{"formula": "BaSm2Te4", "sg": "Pnma", "xc": "HSE", "remark": "4f levels left out", "computed E_gap [eV]": 1.3}
{"formula": "K2YPuO4", "sg": "P2/m", "xc": "HSE", "computed E_gap [eV]": 2.7}